Calculated properties

| formula | symmetry | system | functional | remark | result |
|---|---|---|---|---|---|
| Zr2Sn3S5Se5 | P3m1 | Cl substituting for S (site 3 of 5), 1 in 15 | DFT (LDA) | doubtful | net magnetic moment of the simulation cell (spin only) 0.000 μ_B; maximum site-projected spin moment 0.000 μ_B |
| monoclinic ordered Ga$_{0.25}$Al$_{1.75}$NP | #8 | neutral P vacancy (site 4 of 4), 48-atom cell | DFT (LDA) | - | net magnetic moment of the simulation cell (spin only) 1.048 μ_B; maximum site-projected spin moment 0.117 μ_B |
| tetragonal SrHfO$_3$ | - | substitutional Mn impurity at the Hf site, 1 in 6 | r²SCAN+rVV10 | - | net magnetic moment of the simulation cell (spin only) 3 μ_B; maximum site-projected spin moment 2.643 μ_B |
| GeSb4Se7 | P-3m1 | Cl substituting for Se (site 3 of 4), 1 in 28 | DFT (LDA) | doubtful | net magnetic moment of the simulation cell (spin only) 0.011 μ_B; maximum site-projected spin moment 0.001 μ_B |
| delafossite CuAlO2 | R-3m | H substituting for O, 1 in 14 | DFT-r2SCAN | - | net magnetic moment of the simulation cell (spin only) 1 μ_B; maximum site-projected spin moment 0.185 μ_B |
| monoclinic PbHfO$_3$ | #11 | substitutional Sb impurity at the Pb site, 12.5% Sb | LAK | doubtful | net magnetic moment of the simulation cell (spin only) 0.333 μ_B; maximum site-projected spin moment 0.032 μ_B |
| trigonal In$_6$P$_4$AsSb | #156 | neutral Sb-on-In antisite (site 5 of 6), 36-atom cell | DFT-r2SCAN | doubtful | net magnetic moment of the simulation cell (spin only) 0.221 μ_B; maximum site-projected spin moment 0.043 μ_B |
| monoclinic SrMoO$_4$ | #15 | substitutional Au impurity at the Mo site, 1 in 4 | BEEF-vdW | - | net magnetic moment of the simulation cell (spin only) 3 μ_B; maximum site-projected spin moment 0.591 μ_B |
| 6H-ZnS | - | substitutional Ni impurity at the Zn site (site 2 of 3), 1 in 18 | vdW-DF | - | net magnetic moment of the simulation cell (spin only) 2 μ_B; maximum site-projected spin moment 1.308 μ_B |
| cubic K$_2$NiPbN$_6$O$_{12}$ | #202 | substitutional C impurity at the N site, 1 in 12 | DFT-r2SCAN | - | net magnetic moment of the simulation cell (spin only) 3 μ_B; maximum site-projected spin moment 1.514 μ_B |
| monoclinic Pb$_2$As$_3$O$_6$Br | #11 | substitutional Sn impurity at the As site (site 1 of 3), 1 in 12 | DFT-PBEsol | - | net magnetic moment of the simulation cell (spin only) 1 μ_B |
| GaSe2 | - | I substituting for Se (2-fold site) in a sheet, 1 in 48 | vdW-DF | - | net magnetic moment of the simulation cell (spin only) 1 μ_B; maximum site-projected spin moment 0.287 μ_B |
| KNaPtTe2 | Cmc21 | Br substituting for Te (7-fold site), 1 in 12 | DFT-PBEsol | - | net magnetic moment of the simulation cell (spin only) 0.995 μ_B; maximum site-projected spin moment 0.164 μ_B |
| monoclinic SnSi$_2$ | #10 | substitutional As impurity at the Si site (site 2 of 4), 1 in 16 | r²SCAN+D3(BJ)-ATM | doubtful | net magnetic moment of the simulation cell (spin only) 0.258 μ_B; maximum site-projected spin moment 0.054 μ_B |
| monoclinic NaLa$_2$TlTe$_4$ | #10 | substitutional Co impurity at the Tl site, 1 in 4 | DFT-r2SCAN | - | net magnetic moment of the simulation cell (spin only) 2 μ_B; maximum site-projected spin moment 1.896 μ_B |
| double perovskite Sr$_2$AlTaO$_6$ | - | substitutional Te impurity at the Ta site, 1 in 4 | DFT-PBEsol | - | net magnetic moment of the simulation cell (spin only) 0.999 μ_B; maximum site-projected spin moment 0.233 μ_B |